Computed values

| compound | symmetry | system | theory | remark | result |
|---|---|---|---|---|---|
| trigonal Hf4 S9 Se1 Zr1 | P3m1 | neutral Hf-site vacancy (site 2 of 4), 60-atom supercell | r2SCAN+D3(BJ) | doubtful: the cell, or its vacuum, may be too small for this result | mean outward shift of the defect site's first shell of neighbours 0.221 Å; largest shift of a host atom 0.995 Å |
| Sc3Zn2In | P4/mmm | (101) surface, 9.5 Å film | TM | - | work function 3.7 eV |
| rhombohedral Co3 Ni1 Pd3 | R3m | - | PBEsol | - | volume 12 Å³/atom |
| VRu2Ga | Fm-3m | - | optB88-vdW | - | density of states within about 0.2 eV of the Fermi level 0.184 states/eV per atom; mean Fermi velocity 3.906 10⁵ m/s |
| cubic Pt7 Sn1 | Fm-3m | Pd incorporated on the Pt sublattice (next to 12 Pt), 1/28 substitution | r2SCAN | - | density of states within about 0.4 eV of the Fermi level 0.955 states/eV per atom |
| monoclinic Ag4 S2 Se1 Te3 | Cm | - | SG4 | - | energy of formation 0.0 eV/atom |
| monoclinic Ge1 Hg1 Se1(010) surface | P2_1/m | 7.9-Å-thick slab | LDA | - | calculated smallest direct gap 0.893 eV |
| monoclinic Ca5 Mg1 S6 | C2/m | - | PBEsol | - | energy of formation -2.1 eV/atom |
| Ta4Co3IrGe4 | Pm | - | PET-OMat-S (machine-learned potential) | - | shear modulus (Hill average) 88.83 GPa; Young's modulus (Hill average) 234.1 GPa; highest zone-centre vibration of the computed cell 304.3 cm⁻¹; energy of mixing from TaCoGe and TaIrGe in the Pnma structure 3.312 meV/atom; Poisson's ratio (Hill average) 0.318; longitudinal speed of sound in a polycrystal 5.029 km/s |
| LuYO4 | Cm | (010) surface, 3.6 Å film | r2SCAN | - | electron affinity 1.7 eV |
| cubic Al7 Cr1 | Fm-3m | neutral He interstitial, 32-atom supercell | r2SCAN | doubtful: this method may have relaxed the cell to another structure than the given one | density of states within about 0.4 eV of the Fermi level 0.391 states/eV per atom; spin polarisation near the Fermi level -0.59 %; net spin moment of the cell 13.29 μB; largest spin moment on one atom 3.313 μB |
| orthorhombic Ag1 Al4 Au3 La2 | C222 | - | r2SCAN | - | lattice constant a 6.279 Å; lattice constant b 6.313 Å; lattice constant c 10.53 Å |